Q: What does B3LYP-D4/C-PCM with no outer waters give for aqueous [Ti(H3SiO4)(OH)5]²⁻ (octahedral, singlet, ligand bound by 1 O, protonated at O ×3; ligand, in any protonation state: silicate)?
A: The O-H bond length of the most positive H is 0.968 Å, the zero-point energy is 292.6 kJ/mol and the coordination number of Ti is 6.

Q: What does B3LYP-D4/C-PCM with no outer waters give for the dication [Mn(NH2OH)(H2O)5]²⁺ in water (octahedral, sextet, ligand bound by 1 O on N, protonated at amine N; ligand, in any protonation state: hydroxylamine)?
A: The O-H bond length of the most positive H is 0.971 Å, the zero-point energy is 428.3 kJ/mol and the coordination number of Mn is 6.